{"compound": "LiHfRhSi", "space_group": "F-43m, #216", "method": "DD-r2SCANH", "theoretical minimum direct energy gap [eV]": 2.532}
{"compound": "NaLiZn2I6", "space_group": "Cm", "method": "DFT-r2SCAN", "mean atomic volume [Å3/atom]": 35.5}
{"compound": "Ti3Ir2PtAl3", "space_group": "P-62m, #189", "method": "DFT-r2SCAN", "remark": "without LO-TO splitting", "highest-frequency Γ mode without LO–TO splitting [cm⁻¹]": 386}
{"compound": "YSeH", "space_group": "P63/mmc, #194", "method": "DD-RSH-CAM", "theoretical electronic band gap [eV]": 2.81}
{"compound": "CuHg2AlS4", "space_group": "I-4, #82", "method": "DFT-r2SCAN", "wavenumber of the lowest-lying optical phonon at the Brillouin zone centre (negative if imaginary) [cm⁻¹]": 36.41}
{"compound": "Cd3Sn3S2Se4", "space_group": "P-3m1, #164", "method": "DFT-PBEsol", "mean atomic volume [Å3/atom]": 23.3}
{"compound": "ordered Mg0.5Zn0.5Lu", "space_group": "Fm-3m, #225", "method": "DFT-PBEsol", "bulk modulus [GPa]": 58}
{"compound": "BaGaAlSe4", "space_group": "P4/nbm, #125", "system": "under biaxial strain of -1.5% in the (001) plane", "method": "r2SCANh", "theoretical minimum direct energy gap [eV]": 3.197}
{"compound": "NiWS4", "space_group": "P2/c, #13", "method": "BEEF-vdW", "formation energy [eV per atom]": -0.32}
{"compound": "CuF3", "space_group": "C2/m", "system": "-0.8% biaxial strain in the (001) plane", "method": "r2SCAN+rVV10", "mean atomic volume [Å3/atom]": 11.7}
{"compound": "Al2NP", "space_group": "R3m, #160", "system": "at 5 gigapascals", "method": "PBEsol+D3(BJ)", "mean atomic volume [Å3/atom]": 14.0}
{"compound": "Ba2TaSnO6", "space_group": "Fm-3m", "method": "DFT-PBEsol", "remark": "without LO-TO splitting", "highest-frequency Γ mode without LO–TO splitting [cm⁻¹]": 760}